Simulation summary

r²SCAN+D3(BJ)-ATM gives iodine incorporated on the selenium sublattice in titanium monoselenide (space group P$\bar{6}$m2) (1/18 substitution) a substitution energy E$_{sub}$ of 2.47 eV.
GGA-PBEsol predicts that Ge substituting for C (site 3 of 3) in Ta6C3N (space group R3) (1 in 12) has a mean density of states in a window of roughly ±0.4 eV centred on E$_F$ of 0.383 states/eV per atom.
rVV10 predicts that a two-dimensional crystal of MnGeS$_4$ (space group C2/m) (2 ML) has a mean density of states in a window of roughly ±0.2 eV centred on E$_F$ of 0.312 states/eV per atom, a spin polarization near the Fermi level of 21.85 % and a maximum local spin moment of 2.718 μB.
HSE gives a (100) slab of ZrNi$_2$Al$_5$ (space group I4/mmm) (8.0 Å thick layer) a WF of 4.43 eV.
SevenNet-l3i5 (machine-learned potential) predicts that NiSn$_6$Bi (space group C2/m) has a volume of 29.4 Å^3/atom.
HSEsol gives MoSi2-type Au$_2$Al (space group I4/mmm) a mean density of states in a window of roughly ±0.4 eV centred on E$_F$ of 0.201 states/eV per atom.
GGA-PBEsol gives a neutral zirconium vacancy (site 1 of 5) in HfZr$_{12}$Al$_3$ (space group P4/mmm) (32-atom simulation cell, with respect to the elemental phases) a ΔE$_f$ of 2.42 eV.
r²SCAN+SOC predicts that silicon incorporated on the molybdenum sublattice in molybdenum mononitride (space group P3m1) (1/18 substitution) has a mean density of states in a window of roughly ±0.4 eV centred on E$_F$ of 0.508 states/eV per atom.